Computed values

At the r2SCAN on r2SCAN+rVV10 geometries level, the reaction Al-O + H2O → Al-OH + H-O of one molecule with one Al-O bond in a-MgAl$_2$O$_4$ (one representative bond, r = 1.91 Å, attacked atom Al (neighbors O ×6), leaving atom O (neighbors Al ×3, Mg ×1, angles to the bond 91°/95°/166°)) (remark: not checked against measurements; a learned potential made the glass; other bonds change too; the search is unsure in glasses with a metal) shows an energy of the molecule beside the bond before it reacts (relative to the free gas and the empty glass) of -0.39 eV. At the ωB97M-V/C-PCM//B3LYP-D4 level, Si-Si bond cleavage in Si(SiH$_3$)$_2$(OH)-SiH$_3$ (a cluster model of silicon) by HF$_2$⁻ in aqueous solution (no further explicit waters, etchant at 1 mol/L, associative path) (remark: this method missed its lab check; with so few waters the separated reactants lie too high, so the etchant seems too reactive) shows a Gibbs energy barrier at 25 °C (largest rise from the reactants or any minimum reached first) of 57.4 kJ/mol and a log10 of the Eyring rate per bond in s⁻¹ (25 °C, 1 mol/L of etchant) of 2.7.